DFT results

## Rb2CdSnCl6 (R-3), (10-10) surface, 4.4 Å film
DFT-LDA results
E_vac − E_CBM: 2.94 eV

## tetragonal Y8Ge5Te (I-4, #82), Pb substitutional on Ge (site 1 of 2), 1 out of 10
r2SCAN meta-GGA results
lattice parameter a: 8.993 Å
unit cell dimension c: 8.859 Å
average of the 8 shortest interatomic distances from the doping site: 3.161 Å
relative change in volume per atom: 1.658 %

## trigonal YSiTe3 (P-31m, #162), ultrathin sheet, 2L
r2SCAN+D3(BJ) results
cleaving energy: 0.27 J m-2

## rhombohedral SrMgPd4Sn2 (11-20) (R-3m, #166), slab thickness = 11.3 Å
HSE12s results
remark: doubtful: it includes the strain energy of another functional's geometry
surface energy: 0.89 J m-2

## Hf5Ru4Ni (P4/mmm), (110) surface, 6.8 Å film
r2SCAN+rVV10 results
work function φ: 4.44 eV

## monoclinic copper(II) orthovanadate (Cu3V2O8) (P2_1/c, #14), Mn substitutional on Cu (site 1 of 2), 1 out of 6
BEEF-vdW results
remark: not the ground state
cell spin magnetic moment: 7.998 Bohr magnetons
largest single-site spin moment (m_max): 3.589 Bohr magnetons

## Pt2SSe2Te (Pm), As substituting for Te (site 2 of 2), 1 in 4
rVV10 results
electronic density of states near the Fermi level (within about 0.4 eV): 0.268 states/eV per atom

## tetragonal LaNi4In6 (I-42m, #121)
v2-sregTM results
electronic density of states near the Fermi level (within about 0.4 eV): 0.460 states/eV per atom

## gamma-titanium aluminide, Sc substitutional on Al, 1 out of 16
HSEsol results
electronic density of states near the Fermi level (within about 0.4 eV): 0.642 states/eV per atom

## monoclinic AgTl2CrCl6 (010) (C2/m, #12), slab thickness = 13.8 Å
mBEEF results
largest single-site spin moment (m_max): 2.983 Bohr magnetons

## monoclinic InAl2B2As5 (Cm, #8), Cd substitutional on Al (site 2 of 2), 1 out of 6
DFT-LDA results
remark: doubtful: it includes the strain energy of another functional's geometry
energy of substitution: 1.34 eV

## monoclinic Al2In4N5As (Cm, #8)
DFT (PBEsol) results
energy relative to the composition-weighted average of In6N5As and Al6N5As in their P31m forms: 32.24 meV per atom

## tetragonal PbFI (P4/nmm, #129), ultrathin sheet, 2L
r2SCAN+rVV10 results
average nearest-neighbor distance: 2.817 Å
thickness t measured between outermost atomic centres: 15.21 Å
mean layer spacing: 9.108 Å

## orthorhombic scandium oxybromide (ScOBr) (Pmmn, #59)
HSEsol results
theoretical E_gap: 4.74 eV

## orthorhombic copper(III) oxide (Cu2O3) (Fdd2, #43), (110) face, slab thickness = 14.9 Å
mBEEF results
remark: doubtful: the gap is so narrow that the bands may be crossed or inverted
theoretical E_gap: 0.10 eV

## cubic Li2Cu6ZrTiTe8 (F-43m, #216)
WC results
E_f: -0.44 eV atom⁻¹

## Ru3Al2B2 (Cmmm), (100) surface, 4.5 Å film
DFT (PBEsol) results
surface energy: 3.10 J m-2

## Ti2PtNiSi2 (R3m), Ta substituting for Ti (10-fold site), 1 in 8
DFT (PBEsol) results
theoretical largest Eg near the Fermi energy: 0.876 eV
theoretical ε(lowest unoccupied) − ε(highest occupied): 0.000 eV

## Cu3Au-type Pt3In
r2SCAN+SOC results
electronic density of states near the Fermi level (within about 0.2 eV): 0.694 states/eV per atom
avg. Fermi velocity vF: 3.594 10⁵ m/s

## tetragonal CaPdMnGe2 (100) (I-4m2, #119), slab thickness = 4.1 Å
PBEsol+SOC results
total magnetic moment per atom: 0.80 Bohr magnetons per atom

## tetragonal Rh3PtAl4 (110) (P4/mmm, #123), slab thickness = 10.4 Å
optB88-vdW results
work function φ: 5.05 eV

## orthorhombic CaAuIn2 (010) (Cmcm, #63), slab thickness = 10.8 Å
HISS+SOC results
remark: doubtful
electronic density of states near the Fermi level (within about 0.2 eV): 0.317 states/eV per atom

## cubic RhCuAl2 (Fm-3m, #225)
HSE06 hybrid DFT results
electronic density of states near the Fermi level (within about 0.4 eV): 0.307 states/eV per atom

## cubic Ba2Ir3O9 (I23, #197)
r2SCAN+D3(BJ) results
electronic density of states near the Fermi level (within about 0.4 eV): 0.516 states/eV per atom